First-principles data

Calculations on VCu₇Ge₂ (vanadium copper germanide) [I4/mmm, No. 139] with GGA-PBEsol yield a ρ_calc of 7.748 g/cc, an average nearest-neighbor distance of 2.463 Å, a length of lattice vector a of 3.763 Å, a unit-cell parameter c of 19.41 Å and an average distance from the Cu site to the atoms in its nearest-neighbour shell of 2.578 Å.

With r²SCAN, we obtain for In3TiSn2O6 [C2/m] (C2/m order with 56% unlike pairs) a ρ_calc of 6.688 g/cc, an average nearest-neighbor distance of 2.108 Å, a length of lattice vector a of 13.32 Å, a cell length b of 9.684 Å, a unit-cell parameter c of 5.644 Å and a lattice angle β of the conventional cell of 98.17 degrees.

Calculations on FeNi₂Au intermetallic [R-3m, No. 166] with GGA-PBEsol yield a ρ_calc of 12.20 g/cc, an average nearest-neighbor distance of 2.489 Å, a length of lattice vector a of 2.652 Å, a unit-cell parameter c of 24.82 Å and an average distance from the Ni site to its 12 nearest neighbors of 2.614 Å.

With r²SCAN, we obtain for NbRu₂ intermetallic [P6₃/mmc, No. 194] a ρ_calc of 10.62 g/cc, an average nearest-neighbor distance of 2.633 Å, a length of lattice vector a of 5.086 Å, a unit-cell parameter c of 8.238 Å and an average distance from the Ru site to its 6 nearest neighbors of 2.552 Å.

With GGA-PBEsol, we obtain for TaWGe (tantalum tungsten germanide) [P-62m, No. 189] a ρ_calc of 15.39 g/cc, an average nearest-neighbor distance of 2.592 Å, a length of lattice vector a of 7.038 Å, a unit-cell parameter c of 3.300 Å and an average distance from the W site to its 4 nearest neighbors of 2.554 Å.

With r²SCAN, we obtain for SrCaIr₃Rh intermetallic [R-3m, No. 166] (R-3m order with 75% unlike pairs) a ρ_calc of 12.11 g/cc, an average nearest-neighbor distance of 2.833 Å, a length of lattice vector a of 5.343 Å and a unit-cell parameter c of 26.87 Å.

With GGA-PBEsol, we obtain for In2Sb5 [R-3m] a ρ_calc of 7.582 g/cc, an average nearest-neighbor distance of 3.131 Å, a length of lattice vector a of 5.247 Å, a unit-cell parameter c of 23.10 Å and an average distance from the Sb site to the atoms in its nearest-neighbour shell of 3.330 Å.

Calculations on Y3Se2 [R-3m] with r²SCAN yield a ρ_calc of 5.289 g/cc, an average nearest-neighbor distance of 2.881 Å, a length of lattice vector a of 3.945 Å, a unit-cell parameter c of 29.68 Å and an average distance from the Y site to its 6 nearest neighbors of 3.127 Å.

Calculations on CoRh intermetallic [P-3m1, No. 164] with r²SCAN yield a ρ_calc of 10.71 g/cc, an average nearest-neighbor distance of 2.503 Å, a length of lattice vector a of 2.636 Å, a unit-cell parameter c of 8.341 Å and an average distance from the Rh site to its 12 nearest neighbors of 2.649 Å.

Calculations on Ge₄SSeTe₂ [C2/m, No. 12] with r²SCAN yield a ρ_calc of 5.771 g/cc, an average nearest-neighbor distance of 2.813 Å, a length of lattice vector a of 13.41 Å, a cell length b of 4.067 Å, a unit-cell parameter c of 7.040 Å and a lattice angle β of the conventional cell of 100.1 degrees.

With GGA-PBEsol, we obtain for Ni₄AgSn intermetallic [C2/m, No. 12] a ρ_calc of 9.964 g/cc, an average nearest-neighbor distance of 2.559 Å, a length of lattice vector a of 8.370 Å, a cell length b of 3.571 Å, a unit-cell parameter c of 5.421 Å and a lattice angle β of the conventional cell of 108.4 degrees.

Calculations on C₃Br₅AuClN [P2₁/m, No. 11] with HSE06+D3 (remark: doubtful: the cell's symmetry or starting geometry may have kept it from a lower structure) yield a ρ_calc of 3.864 g/cc, a length of lattice vector a of 6.664 Å, a cell length b of 9.906 Å, a unit-cell parameter c of 9.072 Å and a lattice angle β of the conventional cell of 101.8 degrees.